| formula | space group | functional | remark | result |
|---|---|---|---|---|
| YCoMn | Pmma, No. 51 | r2SCAN | without LO-TO splitting | highest Γ-point phonon frequency 378 cm-1 |
| SrCu3Al2 | P6/mmm | SevenNet-0 (machine-learned potential) | without LO-TO splitting | highest Γ-point phonon frequency 324 cm-1 |
| NbFe2 | Fd-3m, No. 227 | r2SCAN | - | calculated band-gap energy 0.00 eV |
| AuPd4In | Cmmm, No. 65 | HSE06 | doubtful: it relaxed to a cell whose proportions differ from the given one's by over 8% | N(E) within ~0.2 eV of EF 0.243 states/eV per atom |